## La2YIn9 (P4/mmm)
DFT (r2SCAN) results
Im ε_inter at ħω = 3 eV: 8.0
Im ε_inter at ħω = 5 eV: 7.9

## Cu2Ag8In (C2/m)
DFT (r2SCAN) results
Im ε_inter at ħω = 3 eV: 5.4
Im ε_inter at ħω = 5 eV: 3.6

## A-site-ordered perovskite TmCu₃Mn₄O₁₂
r2SCAN+U results
Im ε_inter at ħω = 0.5 eV: 4.3
Im ε_inter at ħω = 0.75 eV: 2.1
Im ε_inter at ħω = 1 eV: 1.5
Im ε_inter at ħω = 1.25 eV: 1.4
Im ε_inter at ħω = 1.5 eV: 1.3
Im ε_inter at ħω = 2 eV: 4.0

## tetragonal Nb₂CrMn (P4/mmm)
DFT (r2SCAN) results
Im ε_inter at ħω = 0.5 eV: 42
Im ε_inter at ħω = 0.75 eV: 33
Im ε_inter at ħω = 1 eV: 23
Im ε_inter at ħω = 1.25 eV: 24
Im ε_inter at ħω = 1.5 eV: 27
Im ε_inter at ħω = 2 eV: 35

## hexagonal ErAgSi (P6̄2m)
DFT (r2SCAN) results
Im ε_inter at ħω = 3 eV: 20
Im ε_inter at ħω = 5 eV: 8.0

## CoIr7 (Fm-3m)
DFT (r2SCAN) results
Im ε_inter at ħω = 0.5 eV: 138
Im ε_inter at ħω = 0.75 eV: 82
Im ε_inter at ħω = 1 eV: 56
Im ε_inter at ħω = 1.25 eV: 44
Im ε_inter at ħω = 1.5 eV: 41
Im ε_inter at ħω = 2 eV: 34

## tetragonal LaMnC (P4/nmm)
r2SCAN+rVV10 results
Im ε_inter at ħω = 3 eV: 11
Im ε_inter at ħω = 5 eV: 9.6

## orthorhombic ZrAu₂Zn₂ (Cmcm)
DFT (r2SCAN) results
Im ε_inter at ħω = 3 eV: 15
Im ε_inter at ħω = 5 eV: 9.3

## orthorhombic Y₂Ni₄Al₅ (Fmmm)
DFT (r2SCAN) results
Im ε_inter at ħω = 0.5 eV: 84
Im ε_inter at ħω = 0.75 eV: 45
Im ε_inter at ħω = 1 eV: 31
Im ε_inter at ħω = 1.25 eV: 26
Im ε_inter at ħω = 1.5 eV: 21
Im ε_inter at ħω = 2 eV: 17

## monoclinic SrPd₇Sn₂P₂ (C2/m)
DFT (r2SCAN) results
Im ε_inter at ħω = 3 eV: 9.6
Im ε_inter at ħω = 5 eV: 6.0

## orthorhombic TiSnBi (Fddd)
DFT (r2SCAN) results
Im ε_inter at ħω = 3 eV: 22
Im ε_inter at ħω = 5 eV: 9.9

## Sr5Ag3 (I4/mcm)
DFT (r2SCAN) results
Im ε_inter at ħω = 0.5 eV: 66
Im ε_inter at ħω = 0.75 eV: 53
Im ε_inter at ħω = 1 eV: 31
Im ε_inter at ħω = 1.25 eV: 21
Im ε_inter at ħω = 1.5 eV: 15
Im ε_inter at ħω = 2 eV: 7.4

## tetragonal YMn₂Ga₂C (P4/mmm)
DFT (r2SCAN) results
Im ε_inter at ħω = 3 eV: 13
Im ε_inter at ħω = 5 eV: 8.0

## tetragonal CaRhPdSn₂ (P4/nmm)
DFT (r2SCAN) results
Im ε_inter at ħω = 0.5 eV: 21
Im ε_inter at ħω = 0.75 eV: 43
Im ε_inter at ħω = 1 eV: 41
Im ε_inter at ħω = 1.25 eV: 35
Im ε_inter at ħω = 1.5 eV: 26
Im ε_inter at ħω = 2 eV: 15

## trigonal CaLaPt₂As₂ (P3̄m1)
DFT (r2SCAN) results
Im ε_inter at ħω = 3 eV: 10
Im ε_inter at ħω = 5 eV: 6.5

## orthorhombic YPtGe (Pnma)
DFT (r2SCAN) results
Im ε_inter at ħω = 3 eV: 12
Im ε_inter at ħω = 5 eV: 9.7

## monoclinic Ti₅Zn₂Ga₅ (C2/m)
DFT (r2SCAN) results
Im ε_inter at ħω = 3 eV: 13
Im ε_inter at ħω = 5 eV: 16

## tetragonal Ca₂Rh₄ZnSn₃ (P4̄m2)
DFT (r2SCAN) results
Im ε_inter at ħω = 0.5 eV: 89
Im ε_inter at ħω = 0.75 eV: 43
Im ε_inter at ħω = 1 eV: 34
Im ε_inter at ħω = 1.25 eV: 30
Im ε_inter at ħω = 1.5 eV: 21
Im ε_inter at ħω = 2 eV: 16

## hexagonal ScCo₃GeC (P6/mmm)
DFT (r2SCAN) results
Im ε_inter at ħω = 3 eV: 13
Im ε_inter at ħω = 5 eV: 11

## tetragonal Cu₂Au₂Sn (P4/mbm)
DFT (r2SCAN) results
Im ε_inter at ħω = 3 eV: 11
Im ε_inter at ħω = 5 eV: 4.9

## rhombohedral Ti₂CAs (R3m)
DFT (r2SCAN) results
Im ε_inter at ħω = 3 eV: 16
Im ε_inter at ħω = 5 eV: 13

## TiVCr (Imma)
DFT (r2SCAN) results
Im ε_inter at ħω = 3 eV: 21
Im ε_inter at ħω = 5 eV: 9.4

## tetragonal Pd₇InBi₂Te₂ (I4/mmm)
DFT (r2SCAN) results
Im ε_inter at ħω = 0.5 eV: 66
Im ε_inter at ħω = 0.75 eV: 52
Im ε_inter at ħω = 1 eV: 53
Im ε_inter at ħω = 1.25 eV: 39
Im ε_inter at ħω = 1.5 eV: 26
Im ε_inter at ħω = 2 eV: 15

## rhombohedral Pd₃AuSb₈ (R3̄)
DFT (r2SCAN) results
Im ε_inter at ħω = 0.5 eV: 42
Im ε_inter at ħω = 0.75 eV: 25
Im ε_inter at ħω = 1 eV: 30
Im ε_inter at ħω = 1.25 eV: 49
Im ε_inter at ħω = 1.5 eV: 41
Im ε_inter at ħω = 2 eV: 36